crystal; space group; theory; result; observed
Ba2O; P3m1; r2SCAN; "density 4.71 g/cm³; cohesive energy 4.01 eV/atom; states at Fermi level 0.512 per eV per atom"; -
epsilon-In₂S₃; -; r2SCAN; "density 4.85 g/cm³; cohesive energy 3.46 eV/atom"; "In2S3 (I41/amd): cohesive energy = 3.45 eV per atom (heats of formation); In2S3 (β, I41/amd): density = 4.63 g/cm³ (300 K)"
Ti₂Si₅; No. 115; r2SCAN; "density 3.74 g/cm³; energy above competing phases 44 meV/atom; cohesive energy 5.10 eV/atom; states at Fermi level 0.26 per eV per atom"; -
NiBTe3; P-3m1; r2SCAN+rVV10; "density 6.53 g/cm³; energy above competing phases 100 meV/atom; cohesive energy 3.79 eV/atom; states at Fermi level 0.42 per eV per atom"; -
Sn₃HfO₅; No. 14; r2SCAN+rVV10; "density 7.47 g/cm³; energy above competing phases 38 meV/atom; cohesive energy 5.71 eV/atom; states at Fermi level 0.01 per eV per atom"; -
ScFeZn₂O₅; No. 194; r2SCAN+U; "density 4.98 g/cm³; energy above competing phases 35 meV/atom"; -
Ti2VTeSe4; P-1; r2SCAN+rVV10; "density 5.64 g/cm³; energy above competing phases 17 meV/atom; cohesive energy 4.67 eV/atom"; -
MgLaAsS₄; No. 5; r2SCAN+rVV10; "density 4.02 g/cm³; cohesive energy 4.49 eV/atom"; -
Ti₃Fe₉O₁₆; No. 5; r2SCAN+U; "density 4.85 g/cm³; energy above competing phases 15 meV/atom"; -
Ti₄ON₄; No. 87; r2SCAN; "density 4.84 g/cm³; energy above competing phases 28 meV/atom; cohesive energy 6.60 eV/atom; states at Fermi level 0.25 per eV per atom"; -
Fe₄BiAg₃O₁₂; No. 204; r2SCAN; "density 7.26 g/cm³; energy above competing phases 25 meV/atom; cohesive energy 4.23 eV/atom"; -
Hf2TaC; P21/m; r2SCAN; "density 13.65 g/cm³; energy above competing phases 43 meV/atom"; -